First-principles data

crystal	symmetry	functional	remark	result
EuMn2Bi2	P-3m1	GGA-PBEsol	not the ground state	c13 30.08 GPa; c33 59.77 GPa; c44 7.56 GPa; highest spin magnetic moment among all atomic sites 6.887 μ_B; Poisson's ratio (Hill) 0.380; longitudinal acoustic velocity (polycrystalline average) 2.452 km/s
TlLiRbSb	R3m, No. 160	GGA-PBEsol	-	c13 10.84 GPa; c33 22.22 GPa; c44 8.79 GPa; Poisson's ratio (Hill) 0.274; longitudinal acoustic velocity (polycrystalline average) 2.421 km/s; transverse elastic wave velocity in the polycrystal 1.350 km/s
MgMoNi2C	P4/mmm	r²SCAN	-	c13 80.67 GPa; c33 511.3 GPa; c44 66.25 GPa; highest spin magnetic moment among all atomic sites 0.508 μ_B; Poisson's ratio (Hill) 0.295; longitudinal acoustic velocity (polycrystalline average) 6.734 km/s
AlRh2Nb	P4/mmm, No. 123	GGA-PBEsol	-	c13 171.7 GPa; c33 346.7 GPa; c44 133.7 GPa; direction-averaged Drude plasma frequency 6.313 eV; unscreened plasma energy in the basal plane 6.175 eV; ωp ∥ c 6.580 eV
CrMo2Ti	P4/mmm, No. 123	GGA-PBEsol	-	c13 156.8 GPa; c33 325.9 GPa; c44 70.20 GPa; Poisson's ratio (Hill) 0.340; longitudinal acoustic velocity (polycrystalline average) 6.268 km/s; transverse elastic wave velocity in the polycrystal 3.086 km/s
Sm2BaO3	P-3m1, No. 164	GGA-PBEsol	-	c13 70.30 GPa; c33 177.9 GPa; c44 66.94 GPa; highest spin magnetic moment among all atomic sites 5.343 μ_B; Poisson's ratio (Hill) 0.254; longitudinal acoustic velocity (polycrystalline average) 4.800 km/s
MgAs2	I4_122, No. 98	LDA	-	c13 33.68 GPa; c33 91.05 GPa; c44 24.37 GPa; Poisson's ratio (Hill) 0.322
ordered K0.5Cs0.5LiS	P4mm, No. 99	GGA-PBEsol	-	c13 14.69 GPa; c33 25.03 GPa; c44 9.59 GPa; Poisson's ratio (Hill) 0.245; longitudinal acoustic velocity (polycrystalline average) 3.705 km/s; transverse elastic wave velocity in the polycrystal 2.154 km/s
ordered In0.2Ga0.8P	R3m, No. 160	GGA-PBEsol	-	c13 40.05 GPa; c33 165.3 GPa; c44 41.26 GPa; Poisson's ratio (Hill) 0.254; empirical-model Hv 7.086 GPa; longitudinal acoustic velocity (polycrystalline average) 5.747 km/s
ZnTiSc2	P4/mmm, No. 123	HSE	-	c13 62.71 GPa; c33 116.9 GPa; c44 87.10 GPa; Poisson's ratio (Hill) 0.217; longitudinal acoustic velocity (polycrystalline average) 6.003 km/s; transverse elastic wave velocity in the polycrystal 3.610 km/s
BaCu2Si	R-3m	HSE	-	c13 20.17 GPa; c33 97.19 GPa; c44 13.09 GPa; Poisson's ratio (Hill) 0.290; longitudinal acoustic velocity (polycrystalline average) 4.133 km/s; transverse elastic wave velocity in the polycrystal 2.249 km/s
vanadium(V) oxide arsenate	P4/nmm, No. 129	rVV10	-	c13 37.48 GPa; c33 49.11 GPa; c44 27.82 GPa; Poisson's ratio (Hill) 0.259
Al3Co4Fe	P4/mmm, No. 123	r²SCAN	-	c13 134.5 GPa; c33 290.3 GPa; c44 159.0 GPa; highest spin magnetic moment among all atomic sites 3.046 μ_B; Poisson's ratio (Hill) 0.228; longitudinal acoustic velocity (polycrystalline average) 7.292 km/s
Zn2CdBeS4	R3m, No. 160	GGA-PBEsol	-	c13 48.50 GPa; c33 156.0 GPa; c44 25.84 GPa; Poisson's ratio (Hill) 0.321; longitudinal acoustic velocity (polycrystalline average) 5.307 km/s; transverse elastic wave velocity in the polycrystal 2.723 km/s
K2TeCl4	I4/mmm	GGA-PBEsol	-	c13 4.80 GPa; c33 19.60 GPa; c44 4.49 GPa; Poisson's ratio (Hill) 0.274; longitudinal acoustic velocity (polycrystalline average) 2.765 km/s; transverse elastic wave velocity in the polycrystal 1.543 km/s
AlAgAu2	P4/mmm, No. 123	GGA-PBEsol	-	c13 132.7 GPa; c33 153.4 GPa; c44 60.51 GPa; direction-averaged Drude plasma frequency 7.793 eV; unscreened plasma energy in the basal plane 8.061 eV; ωp ∥ c 7.229 eV
LaMgGe2	P4/mmm, No. 123	HSE	-	c13 41.96 GPa; c33 132.8 GPa; c44 39.75 GPa; Poisson's ratio (Hill) 0.251; longitudinal acoustic velocity (polycrystalline average) 4.490 km/s; transverse elastic wave velocity in the polycrystal 2.588 km/s
AuMg2Ba	R3m, No. 160	GGA-PBEsol	-	c13 18.69 GPa; c33 34.92 GPa; c44 10.80 GPa; direction-averaged Drude plasma frequency 4.314 eV; unscreened plasma energy in the basal plane 4.855 eV; ωp ∥ c 2.948 eV
VInSe2	P-6m2, No. 187	HSE	-	c13 11.87 GPa; c33 92.13 GPa; c44 12.73 GPa; Poisson's ratio (Hill) 0.271; longitudinal acoustic velocity (polycrystalline average) 3.744 km/s; transverse elastic wave velocity in the polycrystal 2.098 km/s
VMoS2Se2	P-6m2, No. 187	rVV10	-	c13 16.34 GPa; c33 49.95 GPa; c44 11.67 GPa; highest spin magnetic moment among all atomic sites 0.766 μ_B; Poisson's ratio (Hill) 0.257
Bi2MgSrCs2	P-4m2, No. 115	GGA-PBEsol	-	c13 10.48 GPa; c33 25.19 GPa; c44 5.50 GPa; Poisson's ratio (Hill) 0.283; longitudinal acoustic velocity (polycrystalline average) 2.335 km/s; transverse elastic wave velocity in the polycrystal 1.285 km/s
Cu2MgSe2	P-3m1, No. 164	GAM	-	c13 31.74 GPa; c33 100.4 GPa; c44 26.84 GPa; Poisson's ratio (Hill) 0.293; longitudinal acoustic velocity (polycrystalline average) 3.996 km/s; transverse elastic wave velocity in the polycrystal 2.161 km/s
Ca2SrTe3	P-3m1, No. 164	GGA-PBEsol	-	c13 27.37 GPa; c33 61.91 GPa; c44 31.75 GPa; Poisson's ratio (Hill) 0.244; longitudinal acoustic velocity (polycrystalline average) 3.904 km/s; transverse elastic wave velocity in the polycrystal 2.271 km/s
B5N2P2As	I-4m2, No. 119	GFN1-xTB (tight binding)	-	c13 124.1 GPa; c33 395.8 GPa; c44 183.0 GPa; Poisson's ratio (Hill) 0.192; empirical-model Hv 24.67 GPa; longitudinal acoustic velocity (polycrystalline average) 10.71 km/s
In2ZnZr	P4/mmm, No. 123	GGA-PBEsol	-	c13 63.53 GPa; c33 168.2 GPa; c44 59.24 GPa; Poisson's ratio (Hill) 0.256; longitudinal acoustic velocity (polycrystalline average) 4.561 km/s; transverse elastic wave velocity in the polycrystal 2.612 km/s
Ca2OS	R-3m, No. 166	optB88-vdW	-	c13 44.50 GPa; c33 147.6 GPa; c44 60.14 GPa; Poisson's ratio (Hill) 0.234; longitudinal acoustic velocity (polycrystalline average) 7.084 km/s; transverse elastic wave velocity in the polycrystal 4.176 km/s
NiZrTi2	P4/mmm, No. 123	GGA-PBEsol	-	c13 101.7 GPa; c33 167.5 GPa; c44 69.45 GPa; Poisson's ratio (Hill) 0.311; longitudinal acoustic velocity (polycrystalline average) 5.684 km/s; transverse elastic wave velocity in the polycrystal 2.975 km/s
MgTi2Mo	P4/mmm	GGA-PBEsol	-	c13 66.09 GPa; c33 95.24 GPa; c44 24.06 GPa; direction-averaged Drude plasma frequency 3.520 eV; unscreened plasma energy in the basal plane 3.625 eV; orientation-averaged ρλ product 12.83 10⁻¹⁶ Ω m²
CaCrMnP2	I-4m2	r²SCAN	doubtful: it relaxed to a cell whose proportions differ from the given one's by over 8%	c13 37.59 GPa; c33 62.59 GPa; c44 35.54 GPa; highest spin magnetic moment among all atomic sites 2.641 μ_B; Poisson's ratio (Hill) 0.225; longitudinal acoustic velocity (polycrystalline average) 5.515 km/s
Cd4SnSiO8	I-4	GGA-PBEsol	-	c13 53.12 GPa; c33 87.79 GPa; c44 21.06 GPa; Poisson's ratio (Hill) 0.423
PtBa2Se	P4/mmm, No. 123	GGA-PBEsol	-	c13 14.09 GPa; c33 94.38 GPa; c44 13.85 GPa; Poisson's ratio (Hill) 0.282; longitudinal acoustic velocity (polycrystalline average) 3.164 km/s; transverse elastic wave velocity in the polycrystal 1.744 km/s
Fr2AsIBr4	I4mm	GGA-PBEsol	-	c13 8.33 GPa; c33 15.03 GPa; c44 7.38 GPa; Poisson's ratio (Hill) 0.270; longitudinal acoustic velocity (polycrystalline average) 1.901 km/s; transverse elastic wave velocity in the polycrystal 1.067 km/s